Q: What does r2SCAN+rVV10 give for MgCr2S4 [Fd-3m, No. 227]?
A: The ΔE_f is -1.3 eV atom⁻¹.

Task: estimate the r2SCAN meta-GGA result for Sr2Mn2O5 [Pbam, No. 55].
Answer: net magnetic moment μ 0.0 μ_B/atom

Q: What does HSE06 hybrid DFT give for Li8TiO6 [R-3]?
A: The calculated band gap E_g is 5.1 eV.

Task: estimate the r2SCAN meta-GGA result for MgZnSn [F-43m, No. 216].
Answer: calculated density 5.34 g cm⁻³, formation energy with respect to competing phases 23 meV/atom, cohesive energy of the solid 2.27 eV atom⁻¹ and D(E_F) 0.19 per eV per atom